## LiZrRuBi in F-43m, #216
SevenNet-0+D3(BJ) (machine-learned potential) results
lowest zone-centre optic mode frequency (negative when imaginary): 105.4 cm-1

## In4NAs3 in R3m
r2SCAN meta-GGA results
D(E) averaged from about 0.2 eV below to about 0.2 eV above E_F: 0.080 states/eV per atom